Calculated properties

Pm-3m HoRh(110) on Pnma YCuS2(100); r²SCAN+rVV10 (remark: this method failed a lab check: work of separation); work of separation per unit area: 1.25 J m-2
R-3m Bi4Se3(0001) on P21/m ZrS3(001); r²SCAN+rVV10 (remark: this method failed a lab check: work of separation); work of separation per unit area: 0.34 J m-2